* TiErSb [I4/mmm]: r2SCAN (remark: 4f moments left out) largest site-resolved magnetic moment 1.27 μ_B, saturation magnetization 0.00 T, magnitude of the spin polarisation P at the Fermi energy 0.00 %, energy change from FM to the most stable non-FM ordering -43 meV per magnetic atom